## rhombohedral Mn₂SSe (space group No. 166)
PBEsol results
largest single-site spin moment (m_max): 3.907 μ_B